Compound, Symmetry, Functional, Result
Cu2CoScO5 (copper cobalt scandium oxide), No. 9, r2SCAN+U, E_form -1.70 eV per atom
SrIn2RuO6, P-3m1, r²SCAN, E_form -1.71 eV per atom
LiAt, No. 225, r²SCAN, modulus of rigidity (G) 12 GPa; Young's modulus 29 GPa
Mg4BAsSe4, Pca21, r2SCAN+rVV10, calculated density 4.23 g/cc; formation energy with respect to competing phases 79 meV atom⁻¹; E_coh per atom 3.87 eV per atom